Computed values

transition-state theory on r²SCAN+rVV10 (no better than guessing on published processes) run on bare Si(100), with buckled dimers (p(2×2)) versus amorphous Al2O3 with 7.2 OH per nm², initial uptake of GeCl4 with no inhibitor, precursor at 10 Pa (remark: this method missed its lab check on sticking probabilities; first steps on ideal surfaces, not a film's selectivity; one patch of a glass that a learned potential made; the slab has a lower form; this approach missed its lab check on selectivity; uptake on bare Si may be too low) finished: rate of uptake on bare silicon normalised to that on Al2O3 (log10 of the ratio, 400 °C) = -1.1, rate of uptake on bare silicon normalised to that on Al2O3 (log10 of the ratio, 500 °C) = -0.9, rate of uptake on bare silicon normalised to that on Al2O3 (log10 of the ratio, 600 °C) = -0.6